DFT-r2SCAN predicts that Sr3LaAl8 (Pmm2, orthorhombic) has a bulk modulus B of 51 GPa.
DFT-r2SCAN gives CsScZr2N4 (R-3m, rhombohedral) a bulk modulus B of 147 GPa.
DFT-r2SCAN gives Li6Cu4Zn4BeSi5S20 (I-4, tetragonal) a bulk modulus B of 64 GPa.
DFT-r2SCAN predicts that Zr2GaC MAX phase has a bulk modulus B of 137 GPa.
DFT-r2SCAN predicts that SiB12C2 (Cm) has a bulk modulus B of 222 GPa.
DFT-r2SCAN gives NiAg27Al4 (Pm-3m) a bulk modulus B of 109 GPa.
r2SCAN+rVV10 gives Ti2TaFe6AlSi2 (Immm, orthorhombic) a bulk modulus B of 249 GPa.
r2SCAN+U predicts that Al3VO6 (P2/c, monoclinic) has a bulk modulus B of 246 GPa.
DFT-r2SCAN predicts that CuCd26Se26Br (F-43m, cubic) has a bulk modulus B of 51 GPa.
r2SCAN+rVV10 predicts that CuGa3Se5 (P1, triclinic) has a bulk modulus B of 49 GPa.
DFT-r2SCAN gives Hf2ON2 (Ibca, orthorhombic) a bulk modulus B of 230 GPa.
r2SCAN+rVV10 gives SnGeTe2 (R3m) a bulk modulus B of 36 GPa.
r2SCAN+U gives CuIn11W12O48 (C2/m) a bulk modulus B of 207 GPa.
DFT-r2SCAN predicts that KLi2Al3Si2O10 (C2, monoclinic) has a bulk modulus B of 47 GPa.
DFT-r2SCAN gives Sc2O2Te (P21/m, monoclinic) a bulk modulus B of 101 GPa.
r2SCAN+rVV10 predicts that RbNaNi2RhPtAl2Si2 (Pmm2, orthorhombic) has a bulk modulus B of 43 GPa.
DFT-r2SCAN predicts that Ti3Ta2V4C6 (C2/m, monoclinic) has a bulk modulus B of 241 GPa.
r2SCAN+D4 predicts that Au5Bi2Sb4 (C2/c, monoclinic) has a bulk modulus B of 74 GPa.
r2SCAN+rVV10 gives Ga2Te3 (P61) a bulk modulus B of 30 GPa.
DFT-PBEsol predicts that Ta4Nb2PdTe (Cmcm) has a bulk modulus B of 153 GPa.
DFT-r2SCAN gives La3Ni4Br (R-3m, rhombohedral) a bulk modulus B of 63 GPa.
DFT-r2SCAN predicts that BaZn(BO3)F (P-6) has a bulk modulus B of 92 GPa.
DFT-r2SCAN gives B2 RhAl (Pm-3m) a bulk modulus B of 216 GPa.
DFT-r2SCAN gives Hf2BBi2 (R-3m, rhombohedral) a bulk modulus B of 41 GPa.
r2SCAN+U predicts that LiCrSiO4 (Cmcm, orthorhombic) has a bulk modulus B of 167 GPa.
r2SCAN+rVV10 predicts that MgBe12C5N2 (I-4m2) has a bulk modulus B of 194 GPa.
DFT-r2SCAN gives KPbBiTeO6 (P2, monoclinic) a bulk modulus B of 102 GPa.
DFT-r2SCAN predicts that TiB (Cmcm, orthorhombic) has a bulk modulus B of 216 GPa.
DFT-r2SCAN predicts that CoMoN2 (P63/mmc) has a bulk modulus B of 279 GPa.
DFT-r2SCAN gives Co2SiP (C2/m, monoclinic) a bulk modulus B of 208 GPa.
r2SCAN+rVV10 gives CsTa9Te16 (P-3m1, trigonal) a bulk modulus B of 32 GPa.
r2SCAN+rVV10 gives HfSiSe (P4/nmm, tetragonal) a bulk modulus B of 110 GPa.